Relaxed structures from a DFT study of a free-standing 1.06 nm thick (110) film of OsAl (Pm-3m); 5 atomic layers

They can include metastable forms, forms that only their symmetry keeps from distorting, and reference structures, such as a clean host or a free molecule. Many lattices were held, and may come from another functional.

A film (5 Al and 5 Os atoms), relaxed in PBEsol:
10
Lattice="2.9976 0 0 0 4.2392 0 0 0 23.5" pbc="T T F"
Al 0 0 7.467
Os 1.499 2.12 7.579
Os 1.499 0 9.643
Al 0 2.12 9.653
Al 0 0 11.75
Os 1.499 2.12 11.75
Al 0 2.12 13.847
Os 1.499 0 13.857
Os 1.499 2.12 15.921
Al 0 0 16.033

A film (5 Al and 5 Os atoms), relaxed in r2SCAN:
10
Lattice="2.9976 0 0 0 4.2392 0 0 0 23.5" pbc="T T F"
Al 0 0 7.494
Os 1.499 2.12 7.547
Os 1.499 0 9.647
Al 0 2.12 9.64
Al 0 0 11.75
Os 1.499 2.12 11.75
Os 1.499 0 13.853
Al 0 2.12 13.86
Al 0 0 16.006
Os 1.499 2.12 15.953
